At the HSEsol level, Sn3Te4 (space group R-3m) shows a density of states within about 0.4 eV of the Fermi energy of 0.426 states/eV per atom.
At the LDA level, Ta2WVS8 (space group P3m1) shows a density of states within about 0.4 eV of the Fermi energy of 0.491 states/eV per atom, a near-E_F spin polarization of -5.06 % and a largest single-site spin moment (m_max) of 0.753 Bohr magnetons.
At the PBEsol level, a Zr substitutional on Hf (14-fold site) in Hf6NiGa2 (space group P-62m) (8.33% Zr substitution) (remark: doubtful: the cells may differ in a second way, such as a distortion that only some of them made, so their differences needn't come from the stated change) shows a density of states within about 0.4 eV of the Fermi energy of 0.928 states/eV per atom.
According to HSE06, AuCuSi (space group F-43m) (remark: doubtful) has a density of states within about 0.4 eV of the Fermi energy of 0.338 states/eV per atom.
According to LDA, a neutral Ge-on-Ti antisite defect in Ti2CGe (space group R-3m) (28-atom simulation cell) has a density of states within about 0.4 eV of the Fermi energy of 0.472 states/eV per atom.
According to r²SCAN, Ba8Bi5Te (space group I-4) has a density of states within about 0.4 eV of the Fermi energy of 0.708 states/eV per atom.
At the PBEsol level, a neutral Sn vacancy (4-fold site) in SnSi3C (space group Cm) (30-atom simulation cell) shows a density of states within about 0.4 eV of the Fermi energy of 0.216 states/eV per atom.
At the LDA level, a Ta substitutional on Np in rock-salt neptunium monophosphide (1 out of 16) shows a density of states within about 0.4 eV of the Fermi energy of 2.866 states/eV per atom, a near-E_F spin polarization of 79.25 %, a total spin magnetic moment of the cell of 51.43 Bohr magnetons and a largest single-site spin moment (m_max) of 3.033 Bohr magnetons.
At the HSE06 level, a Sn substitutional on In in Mg3Pd4In2 (space group P-3m1) (1 out of 8) shows a density of states within about 0.4 eV of the Fermi energy of 0.307 states/eV per atom.
At the r2SCAN+SOC level, a vanadium substitutional on Si in B2 iron monosilicide (1 out of 16) (remark: doubtful: the average over energy may be far from the value at the Fermi level itself, and can even change the other way) shows a density of states within about 0.4 eV of the Fermi energy of 0.684 states/eV per atom.
According to r²SCAN, a neutral Sc-on-Zn antisite in ScPtZn (space group Cmcm) (36-atom cell) has a density of states within about 0.4 eV of the Fermi energy of 0.472 states/eV per atom.
At the HSE06 level, MgSc3Ru2 (space group P4/mmm) shows a density of states within about 0.4 eV of the Fermi energy of 0.448 states/eV per atom.
At the PBEsol level, Y2PdSe (space group R-3m) shows a density of states within about 0.4 eV of the Fermi energy of 0.645 states/eV per atom.
At the r2SCAN+SOC level, Hf2AgZn2 (space group P4/mbm) shows a density of states within about 0.4 eV of the Fermi energy of 0.563 states/eV per atom.
At the rev-vdW-DF2 level, a 2D form of Ta2MoS5Se shows a density of states within about 0.4 eV of the Fermi energy of 0.585 states/eV per atom.
According to PBEsol, an In substitutional on Al (site 4 of 6) in AgCu3Al6 (space group P3m1) (1 out of 24) has a density of states within about 0.4 eV of the Fermi energy of 0.283 states/eV per atom.